We ran r2SCAN+rVV10 on a surface Pt atom (bonded to 9 Pt, and to Ga of the adsorbate; level with the adsorbate-free surface's top heavy atom; one of 3 alike) beside the adsorbed product of the step GaMe3 → GaMe2* + Me* on adsorbate-free Pt (111) facet (at a coverage of 0.94/nm²) (remark: the program warned about the relaxation's electronic state; the product may have lower forms) and found that its shortest Pt–Pt bond length is 2.77 Å, its upper end of the Pt–Pt bond-length range is 2.82 Å and its Pt–Ga(ads) bond length is 2.65 Å.